formula & system & theory & shortest bond from adsorbate Cu to surface Cu [Å] & longest Cu-C bond length within the adsorbate [Å] & longest C-C bond length within the adsorbate [Å] \\
\hline
Cu(cod) adsorbed on Cu(111) & cod: 1,5-cyclooctadiene & rev-vdW-DF2 & 2.40 & 2.30 & 1.55 \\